Computed values

TiW2Al9 (No. 69) by PET-OMAD-S (machine-learned potential) => maximum zone-centre vibrational frequency of the computational cell 397.6 cm⁻¹, alloy formation enthalpy from the I4/mmm parent compounds TiAl3 and WAl3 -19.72 meV per atom
TiPtSO3 (Cm) by SevenNet-0 (machine-learned potential) => maximum zone-centre vibrational frequency of the computational cell 679.7 cm⁻¹
BaPbTa15O32 (No. 146) by MACE-MPA-0 (machine-learned potential) => maximum zone-centre vibrational frequency of the computational cell 859.8 cm⁻¹
Pb4CdS2Te3 (No. 8) by PET-OMat-S (machine-learned potential) => maximum zone-centre vibrational frequency of the computational cell 191.3 cm⁻¹